Computed values

Q: What does r2SCAN meta-GGA give for the (101) surface of TbPt2Si in Pnma (ending in Tb over Tb and Pt2Si)?
A: The azimuthally averaged tensile surface stress is 0.7 N/m.

Q: What does r2SCAN meta-GGA give for a (110)-oriented CuHg2GaS4 surface in I-4 (terminated by half a layer of CuHg, with S beneath)?
A: The azimuthally averaged tensile surface stress is 0.1 N/m.

Task: estimate the r2SCAN meta-GGA result for a (010)-oriented Hf2ZrPtAu2Al3 surface in Amm2 (Hf-terminated, with Au beneath).
Answer: azimuthally averaged tensile surface stress 1.5 N/m

Task: estimate the r2SCAN meta-GGA result for a (100)-oriented Ru4Al3B2 surface in P4/mmm (terminated by half a layer of Ru2Al, with Al beneath).
Answer: azimuthally averaged tensile surface stress 0.0 N/m

Q: What does r2SCAN meta-GGA give for a (101)-oriented YScSb surface in P4/nmm (Sb-terminated, with Sc beneath)?
A: The azimuthally averaged tensile surface stress is 1.1 N/m.

Q: What does r2SCAN meta-GGA give for the (001) surface of Rh5Al6 in Immm (ending in Rh over RhAl2)?
A: The azimuthally averaged tensile surface stress is 2.9 N/m.

Q: What does r2SCAN+U give for a (010)-oriented Ce2NCl3 surface in Ibam (Cl-terminated, with Ce beneath)?
A: The azimuthally averaged tensile surface stress is 0.6 N/m.

Task: estimate the r2SCAN meta-GGA result for the (10-11) surface of Dy2AuAl6Si4 in R-3m (ending in Dy over Al).
Answer: azimuthally averaged tensile surface stress 0.5 N/m

Task: estimate the r2SCAN meta-GGA result for the (100) surface of Zr5Ni4Al in P4/m (ending in half a plane of Zr over Ni).
Answer: azimuthally averaged tensile surface stress 1.6 N/m

Q: What does r2SCAN meta-GGA give for a (001)-oriented CoV2Se4 surface in C2/m (Se-terminated, with half a layer of Co and V beneath)?
A: The azimuthally averaged tensile surface stress is 1.2 N/m.

Q: What does r2SCAN meta-GGA give for a (001)-oriented NbRhSi surface in Pnma (Rh-terminated, with Si beneath)?
A: The azimuthally averaged tensile surface stress is 3.1 N/m.

Q: What does r2SCAN meta-GGA give for a (100)-oriented alpha′-Ag3In surface in Pm-3m (terminated by half a layer of AgIn, with 2 Ag beneath)?
A: The azimuthally averaged tensile surface stress is 0.7 N/m.